Relaxed structures from a DFT study of these cases:
- an O vacancy with added H near the interface of amorphous HfO2 on amorphous InGaZnO4
- an O vacancy near the interface of amorphous HfO2 on amorphous InGaZnO4

They can include metastable forms and reference structures, such as a clean host or a free molecule. Learned potentials proposed many of the starting structures, and made any amorphous part.

A periodic cell (Ga20HHf40In20O159Zn20, charge +3), relaxed in r2SCAN:
260
Lattice="11 0 0 0 11 0 0 0 26.3517" pbc="T T T"
O 7.942 1.065 0.064
O 6.111 8.396 0.086
In 1.747 9.296 0.29
O 5.214 0.095 0.498
O 4.413 5.739 0.452
Ga 0.822 4.345 0.725
O 3.488 8.276 0.705
O 10.297 5.554 0.785
Zn 5.259 2.047 1.044
In 9.597 2.126 0.978
O 0.237 7.916 1.112
O 7.63 9.793 1.517
Zn 7.005 7.517 1.604
O 7.19 5.441 1.662
In 1.884 1.039 1.936
In 4.879 9.591 1.879
In 9.7 9.557 1.884
O 0.754 10.275 1.865
O 0.721 2.838 1.981
O 1.834 5.386 1.955
Zn 7.294 0.603 2.094
O 3.654 2.161 2.195
Ga 9.001 5.501 2.211
In 3.663 6.61 2.266
O 8.814 7.464 2.279
O 6.644 2.415 2.4
Ga 0.689 6.791 2.509
O 9.291 0.784 2.642
O 9.215 3.65 2.667
O 5.402 7.758 2.783
O 3.217 10.458 2.846
Zn 2.94 3.786 2.864
Zn 6.23 4.225 2.897
O 2.021 7.843 3.142
O 4.522 4.874 3.424
O 5.859 10.87 3.421
O 10.465 5.924 3.602
Ga 1.627 9.63 3.592
Zn 4.25 0.967 3.726
In 0.105 3.849 3.811
Zn 8.129 2.473 3.922
O 10.373 9.267 3.935
O 1.23 0.628 4.085
O 7.694 5.98 4.521
In 9.144 7.596 4.513
In 10.187 0.374 4.584
O 2.007 4.044 4.553
In 5.845 7.212 4.758
O 3.734 6.842 4.91
Ga 6.837 10.396 4.876
O 7.332 8.675 4.985
O 6.737 3.292 5.073
O 8.155 0.717 5.22
O 10.191 2.612 5.181
O 3.744 1.767 5.391
O 2.087 9.441 5.444
In 3.71 4.808 5.487
Ga 7.276 4.825 5.908
In 2.034 0.641 6.071
Zn 5.402 2.191 6.137
Ga 3.047 8.016 6.105
O 5.671 5.655 6.322
O 5.971 0.104 6.363
O 10.96 10.736 6.445
O 9.951 7.496 6.461
O 4.772 8.516 6.733
Zn 0.429 8.787 6.665
Ga 10.653 3.009 6.925
Ga 7.706 0.992 7.085
O 0.125 4.729 7.31
O 1.854 7.389 7.336
O 8.361 4.871 7.398
O 3.362 4.407 7.492
Ga 9.807 6.035 7.516
Ga 4.869 10.18 7.52
O 1.017 1.895 7.604
Zn 5.616 7.024 7.716
O 3.143 10.79 7.709
O 9.196 2.155 7.758
O 6.457 2.252 7.766
Zn 1.8 5.549 7.938
O 8.412 10.565 8.006
In 10.365 0.334 8.364
O 0.619 9.522 8.73
O 7.184 7.313 8.751
In 7.864 3.434 8.949
Zn 2.128 2.202 9.114
Ga 4.308 4.517 9.123
O 5.693 10.483 9.135
O 4.551 6.42 9.213
Ga 2.362 10.011 9.224
O 10.268 6.525 9.28
In 7.549 9.236 9.295
Zn 5.506 1.46 9.547
O 3.951 2.739 9.651
Ga 10.86 8.23 9.809
O 6.152 4.457 9.88
O 2.403 5.41 9.92
O 3.644 8.905 9.918
O 2.244 0.471 10.3
O 10.096 0.808 10.322
O 7.229 1.94 10.359
Ga 3.2 7.131 10.407
O 9.337 8.966 10.507
In 6.309 6.536 10.573
O 9.067 3.912 10.686
Ga 9.65 5.65 10.805
O 1.352 7.795 10.835
O 1.352 2.759 10.893
Ga 4.878 9.943 11.026
O 6.475 8.857 11.144
Ga 1.67 4.487 11.34
Zn 0.662 0.721 11.416
In 8.425 0.699 11.482
O 4.996 0.778 11.452
O 8.186 6.431 11.552
In 3.327 1.985 11.707
Zn 6.721 3.347 11.675
O 4.467 6.742 11.857
O 0.082 5.237 11.972
O 3.199 4.075 12.338
In 8.48 8.369 12.419
In 9.766 3.297 12.637
Ga 0.993 8.26 12.584
O 4.073 9.46 12.655
O 0.901 10.067 12.676
O 6.171 4.708 12.879
O 10.635 1.458 12.987
O 7.768 2.107 13.017
Ga 4.415 5.249 12.994
O 8.525 10.363 13.023
O 10.373 7.62 13.263
Zn 5.38 8.291 13.311
O 1.98 7.021 13.531
O 2.492 1.325 13.559
Zn 2.753 10.396 13.631
Zn 10.293 10.52 13.717
Zn 7.492 5.879 13.777
O 7.086 7.731 13.793
O 9.156 4.795 13.926
O 0.674 3.833 14.094
Hf 0.2 5.838 14.147
O 5.007 2.641 14.331
H 4.112 2.253 14.353
Hf 6.695 1.371 14.621
Hf 0.872 1.96 14.649
O 4.303 5.601 14.839
O 2.133 9.298 15.154
Hf 3.022 7.372 15.294
O 4.808 8.342 15.291
O 10.966 0.007 15.486
O 5.137 0.185 15.565
O 9.875 2.374 15.567
O 7.726 0.042 15.745
O 7.177 2.913 15.735
O 1.636 5.9 15.705
Hf 5.48 4.2 15.833
O 7.156 5.502 15.805
O 10.12 6 15.87
Hf 9.024 4.231 16.014
O 2.039 1.823 16.292
Hf 5.986 9.266 16.553
Hf 9.311 0.807 16.668
Hf 1.087 9.72 16.836
O 4.206 3.084 16.906
O 7.697 8.199 16.853
Hf 4.047 0.858 17.123
O 2.434 7.881 17.242
O 10.774 8.2 17.232
O 0.025 4.102 17.3
Hf 0.541 6.262 17.362
Hf 7.074 6.327 17.721
Hf 1.886 3.229 17.775
O 8.551 4.732 17.848
O 5.765 4.746 17.919
O 5.384 7.594 17.864
O 10.425 10.606 17.911
O 4.811 10.019 18.018
O 2.378 10.705 18.038
O 5.745 1.351 18.159
O 9.208 1.952 18.316
Hf 9.066 8.808 18.271
O 2.092 5.168 18.489
O 7.954 10.514 18.585
O 3.297 2.092 18.795
Hf 3.637 8.326 18.888
Hf 5.181 3.123 19.033
O 0.778 2.265 19.079
Hf 10.034 3.746 19.17
O 10.66 6.036 19.239
O 8.229 7.182 19.184
O 1.566 7.986 19.675
Hf 9.779 0.51 19.761
Hf 6.458 0.41 19.949
Hf 2.618 0.668 20.051
O 9.868 9.171 20.091
O 6.849 2.511 20.164
O 3.852 6.778 20.167
O 8.634 4.662 20.336
Hf 1.575 5.991 20.326
O 3.393 9.767 20.449
O 0.671 0.082 20.644
O 4.656 1.188 20.607
O 4.43 3.897 20.739
O 9.752 2.301 20.811
O 0.464 4.271 20.803
Hf 9.304 6.467 20.878
O 8.211 0.268 21.049
Hf 0.627 9.069 21.177
O 6.089 9.878 21.413
O 2.359 2.071 21.52
O 0.139 7.047 21.718
Hf 7.685 3.553 21.751
Hf 4.503 5.673 21.817
O 8.07 7.742 21.849
Hf 0.462 2.535 21.892
O 6.5 5.245 22.05
O 2.422 5.84 22.144
Hf 4.245 9.331 22.345
Hf 4.24 2.343 22.394
Hf 8.011 9.697 22.393
O 2.163 8.704 22.536
O 8.891 5.401 22.741
O 10.135 9.504 22.655
O 4.039 0.238 22.901
O 6.259 2.49 22.901
O 5.061 7.437 22.852
O 8.832 2.829 23.301
O 4.124 4.254 23.268
O 0.572 0.905 23.454
Hf 7.248 6.686 23.464
Hf 1.533 7.009 23.527
O 0.498 3.516 23.594
O 8.533 0.064 24.031
O 7.216 8.741 24.043
O 3.321 2.113 24.369
Hf 9.684 4.432 24.414
Hf 10.437 10.47 24.436
O 4.022 9.272 24.535
O 6.136 0.349 24.593
Hf 7.404 1.984 24.589
O 0.071 6.066 24.569
O 2.972 6.386 24.723
O 5.855 5.885 24.794
O 0.651 8.658 24.906
Hf 4.149 0.26 24.977
Hf 1.222 2.057 25.017
O 8.511 6.356 25.102
Hf 3.967 4.356 25.263
Hf 4.6 7.447 25.4
O 8.169 3.665 25.571
O 5.534 3.131 25.807
Hf 7.292 10.028 25.777
O 10.709 3.286 25.926
Hf 10.135 7.292 25.865
O 9.303 9.245 25.9
O 10.855 0.776 25.974
O 2.231 3.711 26.04
O 2.405 0.367 26.151
Zn 6.77 4.845 26.23

A periodic cell (Ga20HHf40In20O159Zn20, charge +3), relaxed in r2SCAN:
260
Lattice="11 0 0 0 11 0 0 0 26.3517" pbc="T T T"
O 7.9 1.083 0.047
O 6.082 8.421 0.047
In 1.709 9.332 0.271
O 4.399 5.771 0.446
O 5.171 0.124 0.494
Ga 0.787 4.37 0.726
O 3.458 8.317 0.693
O 10.272 5.589 0.806
Zn 5.245 2.065 1.044
In 9.547 2.157 0.977
O 0.206 7.961 1.1
O 7.601 9.811 1.498
O 7.181 5.487 1.63
Zn 7.001 7.574 1.574
O 1.821 5.428 1.926
In 4.848 9.63 1.882
In 9.685 9.607 1.879
O 0.745 10.314 1.861
In 1.873 1.078 1.959
O 0.702 2.873 1.988
Zn 7.279 0.621 2.1
O 3.649 2.197 2.203
Ga 8.976 5.531 2.239
In 3.639 6.658 2.252
O 8.803 7.503 2.27
O 6.633 2.444 2.407
Ga 0.667 6.824 2.487
O 9.278 0.79 2.621
O 9.187 3.673 2.68
O 5.392 7.792 2.748
Zn 2.925 3.834 2.834
Zn 6.203 4.263 2.813
O 3.205 10.499 2.861
O 1.997 7.876 3.134
O 4.524 4.919 3.397
O 5.85 10.902 3.426
O 10.458 5.956 3.596
Ga 1.611 9.663 3.594
Zn 4.247 1.01 3.746
In 0.095 3.882 3.824
O 10.379 9.31 3.929
Zn 8.095 2.516 3.951
O 1.226 0.673 4.092
O 2.012 4.093 4.525
O 7.715 5.981 4.485
In 9.147 7.636 4.496
In 10.187 0.414 4.588
In 5.86 7.222 4.706
O 3.746 6.894 4.894
Ga 6.836 10.427 4.881
O 7.327 8.7 4.958
O 8.161 0.743 5.213
O 10.168 2.641 5.179
O 6.732 3.283 5.154
O 3.749 1.8 5.417
O 2.107 9.489 5.442
In 3.728 4.849 5.452
Ga 7.293 4.849 5.904
In 2.044 0.675 6.089
Ga 3.079 8.069 6.104
Zn 5.394 2.212 6.216
O 5.698 5.711 6.286
O 5.999 0.149 6.376
O 9.971 7.543 6.423
O 10.985 10.785 6.45
Zn 0.448 8.836 6.645
O 4.794 8.581 6.724
Ga 10.612 3.049 6.927
Ga 7.728 1.014 7.098
O 0.149 4.771 7.196
O 1.872 7.444 7.325
O 3.387 4.445 7.445
O 8.387 4.882 7.386
Ga 9.821 6.061 7.449
O 0.987 1.945 7.62
Ga 4.927 10.218 7.558
Zn 5.713 7.105 7.653
O 3.205 10.86 7.734
O 9.182 2.178 7.776
O 6.466 2.232 7.865
Zn 1.81 5.587 7.861
O 8.475 10.567 7.957
In 10.386 0.388 8.386
O 7.277 7.364 8.698
O 0.697 9.603 8.733
In 7.857 3.464 9.032
Zn 2.065 2.316 9.125
Ga 4.328 4.577 9.078
O 4.602 6.532 9.123
O 10.393 6.561 9.167
Ga 2.429 10.114 9.25
O 5.791 10.494 9.153
In 7.667 9.275 9.309
Zn 5.56 1.502 9.577
O 3.895 2.793 9.637
Ga 10.966 8.246 9.734
O 6.128 4.51 9.803
O 2.511 5.455 9.825
O 3.682 9.021 10.022
O 2.147 0.583 10.295
Ga 3.296 7.193 10.34
O 10.049 0.744 10.373
O 9.39 3.937 10.413
O 7.316 2.002 10.546
In 6.362 6.564 10.483
O 9.435 8.854 10.504
Ga 9.733 5.707 10.669
O 1.443 7.783 10.775
O 1.215 2.919 10.936
O 6.599 8.856 11.133
Ga 5.02 9.945 11.086
Ga 1.811 4.618 11.278
O 4.954 0.814 11.37
Zn 0.602 0.474 11.455
O 8.221 6.304 11.473
In 3.269 1.986 11.656
In 8.507 0.728 11.754
O 4.547 6.702 11.781
O 0.206 5.398 11.866
Zn 6.532 2.987 11.98
In 10.345 3.334 12.216
O 3.279 4.068 12.263
In 8.514 8.235 12.397
Ga 1.023 8.146 12.525
O 0.973 9.95 12.681
O 4.334 9.497 12.783
O 10.544 1.403 12.963
Ga 4.454 5.268 12.951
O 6.073 4.397 13.101
O 8.693 10.169 13.058
O 7.291 1.654 13.264
O 10.425 7.568 13.281
O 2.436 1.187 13.403
O 2.053 6.978 13.509
Zn 5.503 8.277 13.571
Zn 2.822 10.294 13.588
Zn 7.571 5.589 13.685
O 7.13 7.432 13.695
O 9.307 4.581 13.779
Zn 10.396 10.351 13.807
O 0.881 3.815 13.884
Hf 0.269 5.793 14.102
Hf 0.994 1.961 14.58
O 4.223 5.582 14.778
Hf 6.608 1.073 14.986
O 2.178 9.271 15.158
Hf 3.035 7.351 15.33
O 0.102 0.03 15.48
O 5.075 2.33 15.478
O 10.15 2.442 15.516
O 4.878 8.128 15.473
O 1.627 5.891 15.727
O 5.213 10.736 15.689
O 7.17 5.153 15.754
O 10.134 5.964 15.775
O 7.963 10.844 15.804
Hf 9.142 4.199 15.922
Hf 5.239 4.268 15.942
O 2.218 1.943 16.181
O 7.699 2.43 16.229
Hf 9.42 0.916 16.573
O 7.707 7.926 16.793
Hf 1.059 9.668 16.808
Hf 6.016 9.098 16.893
Hf 4.047 0.804 16.988
H 7.24 2.421 17.095
O 10.715 8.171 17.188
O 3.828 3.975 17.255
O 0.047 4.109 17.296
O 2.407 7.881 17.271
Hf 0.498 6.265 17.374
Hf 1.936 3.335 17.718
Hf 7.205 6.152 17.745
O 8.702 4.746 17.803
O 10.264 10.572 17.875
O 2.281 10.742 17.942
O 5.735 1.442 17.985
O 6.013 4.556 17.996
O 5.376 7.546 18.071
Hf 8.977 8.772 18.223
O 4.71 10.074 18.217
O 9.24 1.899 18.349
O 7.412 10.073 18.431
O 3.345 2.035 18.58
O 1.962 5.256 18.557
Hf 3.554 8.324 18.962
O 0.871 2.257 19.089
Hf 5.092 3.127 19.094
Hf 10.07 3.732 19.188
O 8.216 7.141 19.203
O 10.605 6.043 19.27
O 1.493 7.993 19.666
Hf 6.319 0.295 19.818
Hf 9.839 0.499 19.766
Hf 2.549 0.742 19.936
O 9.854 9.213 20.012
O 6.776 2.461 20.152
O 8.605 4.618 20.315
O 3.746 6.805 20.263
Hf 1.498 6.009 20.373
O 4.571 1.214 20.515
O 3.216 9.806 20.478
O 0.655 0.107 20.656
O 8.132 0.168 20.813
O 9.752 2.257 20.827
O 4.348 3.924 20.765
O 0.403 4.268 20.831
Hf 9.262 6.443 20.89
Hf 0.606 9.088 21.162
O 5.986 9.888 21.386
O 2.33 2.087 21.481
Hf 7.592 3.539 21.708
O 0.08 7.08 21.733
O 8.027 7.768 21.82
Hf 0.441 2.514 21.911
Hf 4.439 5.696 21.875
O 6.449 5.263 22.026
O 2.347 5.816 22.198
Hf 4.151 9.362 22.345
Hf 7.947 9.72 22.334
Hf 4.18 2.344 22.392
O 2.1 8.702 22.555
O 10.071 9.564 22.595
O 8.844 5.438 22.741
O 4.016 0.267 22.892
O 6.191 2.491 22.89
O 4.992 7.469 22.886
O 8.753 2.859 23.268
O 4.081 4.251 23.292
O 0.551 0.911 23.451
Hf 7.211 6.717 23.451
O 0.441 3.514 23.605
Hf 1.474 7.016 23.551
O 8.477 0.1 23.974
O 7.182 8.77 24.003
O 3.262 2.116 24.354
Hf 9.638 4.433 24.392
Hf 10.375 10.485 24.406
O 3.947 9.307 24.53
O 6.09 0.365 24.587
Hf 7.345 2.007 24.579
O 0.009 6.074 24.582
O 2.922 6.406 24.748
O 5.81 5.902 24.766
O 0.59 8.675 24.894
Hf 4.106 0.287 24.979
Hf 1.177 2.064 25.034
O 8.45 6.378 25.107
Hf 3.936 4.378 25.283
Hf 4.56 7.478 25.377
O 8.137 3.675 25.565
O 5.503 3.143 25.798
Hf 7.255 10.05 25.755
O 10.792 0.785 25.949
O 10.668 3.31 25.936
Hf 10.082 7.31 25.874
O 9.253 9.267 25.868
O 2.198 3.719 26.045
O 2.361 0.408 26.157
Zn 6.769 4.905 26.192

A periodic cell (Ga20HHf40In20O159Zn20, charge +3), relaxed in r2SCAN:
260
Lattice="11 0 0 0 11 0 0 0 26.3517" pbc="T T T"
O 7.933 1.047 0.032
O 6.132 8.405 0.093
In 1.751 9.313 0.282
O 5.197 0.099 0.485
O 4.437 5.738 0.482
Ga 0.862 4.367 0.724
O 3.49 8.285 0.728
O 10.327 5.582 0.804
In 9.534 2.207 0.938
Zn 5.269 2.053 1.025
O 0.252 7.947 1.102
O 7.642 9.81 1.513
Zn 7.028 7.565 1.639
O 7.207 5.482 1.684
In 1.887 1.065 1.945
O 1.862 5.422 1.947
In 4.88 9.616 1.889
In 9.716 9.608 1.873
O 0.766 10.303 1.858
O 0.775 2.884 1.998
Zn 7.305 0.619 2.086
O 3.676 2.174 2.185
Ga 9.021 5.533 2.222
O 6.682 2.449 2.343
In 3.677 6.629 2.311
O 8.847 7.501 2.278
Ga 0.697 6.811 2.494
O 9.297 0.839 2.624
O 9.235 3.681 2.667
O 5.414 7.792 2.803
Zn 2.948 3.796 2.862
Zn 6.24 4.241 2.894
O 3.219 10.478 2.853
O 2.016 7.865 3.154
O 4.532 4.883 3.431
O 5.868 10.909 3.414
O 10.482 5.951 3.607
Ga 1.623 9.651 3.6
Zn 4.244 0.985 3.73
In 0.123 3.877 3.813
Zn 8.148 2.493 3.904
O 10.39 9.313 3.927
O 1.244 0.65 4.093
O 7.706 6.022 4.521
In 9.167 7.634 4.505
In 10.2 0.413 4.583
O 2.026 4.072 4.554
In 5.864 7.25 4.788
O 3.751 6.871 4.907
Ga 6.848 10.424 4.865
O 6.743 3.322 5.036
O 7.354 8.71 4.977
O 8.165 0.739 5.219
O 10.213 2.636 5.179
O 3.755 1.778 5.399
In 3.724 4.834 5.49
O 2.107 9.466 5.451
Ga 7.288 4.849 5.889
In 2.048 0.653 6.09
Zn 5.425 2.202 6.118
Ga 3.065 8.037 6.115
O 5.688 5.68 6.334
O 5.981 0.104 6.362
O 9.978 7.527 6.445
O 10.967 10.764 6.448
Zn 0.452 8.819 6.676
O 4.793 8.509 6.765
Ga 10.675 3.027 6.925
Ga 7.719 0.983 7.092
O 0.15 4.748 7.307
O 8.396 4.886 7.358
O 1.872 7.423 7.35
O 3.373 4.455 7.496
Ga 9.834 6.057 7.486
Ga 4.889 10.186 7.533
O 1.036 1.916 7.618
O 9.215 2.161 7.741
O 6.474 2.256 7.741
O 3.159 10.786 7.729
Zn 5.626 7.011 7.773
Zn 1.807 5.585 7.966
O 8.418 10.569 8.038
In 10.372 0.358 8.375
O 0.641 9.57 8.741
O 7.174 7.305 8.826
In 7.889 3.45 8.911
Ga 4.337 4.527 9.106
Zn 2.116 2.232 9.151
O 10.277 6.584 9.24
O 5.695 10.496 9.154
O 4.557 6.438 9.289
In 7.531 9.234 9.331
Ga 2.385 10.048 9.265
Zn 5.516 1.484 9.532
O 3.948 2.762 9.659
O 6.172 4.451 9.767
Ga 10.835 8.288 9.795
O 2.382 5.453 9.935
O 3.632 8.966 10.06
O 2.258 0.509 10.337
O 10.118 0.86 10.333
O 7.264 1.946 10.322
Ga 3.187 7.163 10.441
O 9.334 9.024 10.54
O 9.115 3.953 10.615
In 6.313 6.463 10.664
Ga 9.681 5.694 10.761
O 1.313 7.818 10.825
O 1.331 2.793 10.92
Ga 4.913 9.994 11.121
O 6.486 8.907 11.206
Zn 0.672 0.759 11.45
Ga 1.68 4.513 11.352
In 8.431 0.686 11.461
O 5.05 0.849 11.463
O 8.242 6.47 11.526
Zn 6.716 3.317 11.64
In 3.355 2.012 11.742
O 4.398 6.851 11.929
O 0.088 5.276 11.963
O 3.228 4.097 12.328
In 9.816 3.317 12.539
In 8.432 8.377 12.453
O 6.173 4.889 12.56
Ga 0.881 8.236 12.556
O 0.801 10.044 12.67
O 4.212 9.658 12.854
O 10.607 1.468 13.014
O 7.793 2.16 12.972
Ga 4.415 5.297 12.972
O 8.462 10.395 13.046
O 10.312 7.608 13.3
Zn 5.368 8.249 13.387
O 2.411 1.26 13.458
O 1.945 7.116 13.553
Zn 2.582 10.339 13.559
Zn 7.497 5.775 13.803
O 7.072 7.619 13.793
Zn 10.228 10.541 13.754
O 9.19 4.727 13.931
O 0.779 3.862 14.033
Hf 0.21 5.845 14.157
O 5.39 2.854 14.542
Hf 6.751 1.426 14.583
Hf 0.91 2.004 14.609
H 4.625 10.675 14.641
O 4.26 5.656 14.81
O 2.105 9.396 15.246
Hf 2.999 7.469 15.307
O 4.819 8.368 15.344
O 4.984 0.232 15.361
O 10.114 2.391 15.607
O 10.813 10.943 15.552
O 1.649 5.923 15.689
O 7.103 5.204 15.762
O 7.577 10.854 15.792
O 7.694 2.465 15.923
Hf 5.24 4.255 15.884
O 10.138 5.977 15.868
Hf 9.09 4.156 16.008
O 1.998 1.737 16.309
Hf 9.131 0.92 16.575
Hf 6.119 9.209 16.697
O 7.745 7.941 16.789
Hf 0.919 9.732 16.859
O 3.959 3.186 17.018
Hf 3.834 0.765 17.117
O 2.361 7.828 17.246
O 0.041 4.108 17.32
O 10.699 8.185 17.276
Hf 0.56 6.279 17.36
Hf 7.075 6.185 17.726
O 4.494 9.911 17.743
Hf 1.851 3.188 17.801
O 8.589 4.725 17.837
O 5.41 7.536 17.914
O 5.774 4.623 17.992
O 10.04 10.563 17.979
O 5.585 1.239 18.078
O 2.154 10.701 18.128
O 9.13 1.987 18.305
Hf 8.905 8.722 18.321
O 2.101 5.113 18.483
O 7.244 9.972 18.464
O 3.189 1.948 18.813
Hf 3.632 8.223 18.849
Hf 5.113 3.013 19.048
O 0.603 2.198 19.099
Hf 10.013 3.848 19.185
O 10.676 5.986 19.243
O 8.085 7.069 19.212
Hf 10.034 0.766 19.681
O 1.616 7.927 19.69
Hf 6.484 0.328 19.896
Hf 2.685 0.52 20.128
O 6.862 2.437 20.111
O 3.84 6.638 20.129
O 9.908 8.611 20.082
Hf 1.637 5.952 20.332
O 8.631 4.711 20.365
O 3.575 9.659 20.395
O 4.682 1.158 20.584
O 0.713 10.937 20.61
O 8.393 0.061 20.7
O 4.411 3.822 20.752
O 0.546 4.24 20.774
O 9.704 2.391 20.914
Hf 9.316 6.564 20.868
Hf 0.582 8.953 21.174
O 2.349 2 21.509
O 6.148 9.982 21.485
Hf 7.697 3.511 21.708
Hf 4.535 5.628 21.803
O 0.202 6.957 21.783
O 8.023 7.773 21.85
Hf 0.493 2.595 21.928
O 6.526 5.191 22.072
O 2.473 5.801 22.166
Hf 4.247 2.311 22.389
Hf 4.281 9.277 22.35
Hf 8.029 9.731 22.375
O 2.207 8.666 22.492
O 10.141 9.502 22.623
O 8.935 5.484 22.77
O 5.123 7.411 22.771
O 3.994 0.192 22.868
O 6.261 2.43 22.851
O 4.161 4.219 23.274
O 0.568 0.938 23.449
O 8.757 2.909 23.367
Hf 7.265 6.686 23.447
Hf 1.567 6.987 23.526
O 0.509 3.56 23.611
O 8.539 0.088 23.968
O 7.248 8.749 24.041
O 3.332 2.084 24.357
Hf 9.679 4.471 24.442
Hf 10.434 10.495 24.415
O 4.043 9.23 24.53
O 6.125 0.352 24.581
Hf 7.327 2.045 24.633
O 0.099 6.083 24.605
O 3.019 6.357 24.723
O 5.866 5.891 24.804
O 0.665 8.681 24.886
Hf 4.141 0.233 24.956
Hf 1.234 2.057 25.033
O 8.512 6.338 25.145
Hf 4.006 4.366 25.261
Hf 4.612 7.434 25.465
O 8.235 3.646 25.703
O 5.594 3.112 25.752
Hf 7.297 10.034 25.757
O 10.754 3.312 25.934
Hf 10.146 7.317 25.869
O 9.313 9.272 25.883
O 10.843 0.795 25.957
O 2.275 3.708 26.04
O 2.402 0.372 26.139
Zn 6.851 4.92 26.231
